DFT results

| compound | case | functional | remark | quadrupole coupling C_Q of ¹¹⁵In [MHz] |
|---|---|---|---|---|
| InGaZnO4 (amorphous, quench rate = 270 K/ps) | In atom (bonded to 6 O; 3.85 Å from the defect) at an O vacancy holding one H (charge -1; as H on metal; the missing O was bonded to 1 In and 3 Zn; nearest metals In at 1.6 Å, In at 1.8 Å, Zn at 2.0 Å, Zn at 3.6 Å and In at 3.9 Å) | HSE06 on r2SCAN geometries | such values missed their lab check, which had only other elements; a learned potential made the glass; metals trap two of the electrons, and in HSE06 such forms are almost never as stable as charge +1; includes a lasting rearrangement of the glass | 172 |